Simulation summary

Compound	Space group	Case	Functional	Remark	Result
the reaction Ti(N(CH3)2)4(g) + 9/4 [AlH(CH3)2]2(g) → Al3Ti(s) + 3/2 Al(CH3)3(g) + 4 CH3NCH2(g) + 2 H2(g) + 9/2 CH4(g)	-	-	RPBE//rev-vdW-DF2	this method missed its lab check, putting depositions too far uphill	E_elec(products) − E_elec(reactants) 2.03 eV; thermodynamic driving force as ΔG of reaction at 200 °C, each gas at 1 bar -3.76 eV; thermodynamic driving force as ΔG of reaction at 300 °C, each gas at 1 bar -4.87 eV; thermodynamic driving force as ΔG of reaction at 400 °C, each gas at 1 bar -5.97 eV
bare monoclinic HfO2(-111)	-	Cl atom (in Cl3Ti; bonded to Ti) of the adsorbed product of the step TiCl3* → TiCl2* + Cl* (earlier: TiCl4 dissociates at its bond to Cl), coverage 0.76 per nm²	r2SCAN ΔSCF on r2SCAN+rVV10 geometries	its lab check passed, but had no case like this; the product may have lower forms	Cl 2p3/2 core-level binding energy (CLBE, from the surface's pre-adsorption vacuum level, aligned to one measured peak) 203.99 eV
indium gallium oxide (amorphous, 1 In per 5 Ga)	-	O atom (bonded to 3 Ga at 1.89 to 1.98 Å), defect-free, quenched sample 3	LAK on r2SCAN geometries	such values missed their lab check; a learned potential made the glass	¹⁷O NMR quadrupolar coupling parameter C_Q 4.63 MHz
ordered Hf0.5Zr0.5O2	Pc	substitutional lanthanum on the zirconium site adjacent to substitutional lanthanum on the zirconium site, polar orthorhombic phase, Hf and Zr in alternate (001) planes, charge -1, spin 1/2, about C1 symmetry, nucleus: O with 2 Hf at 2.08 to 2.13 Å and 2 La at 2.30 to 2.39 Å, 4.59 Å from the atom with the most spin	PBEsol on HSE06 geometries	this charge is never the stable one	isotropic ¹⁷O hyperfine constant A_iso -3.81 MHz; axial component of the ¹⁷O hyperfine tensor, (A∥ − A_iso)/2 -5.31 MHz; ¹⁷O quadrupolar coupling constant C_Q -1.65 MHz; Voronoi spin population of the atom 0.033 electrons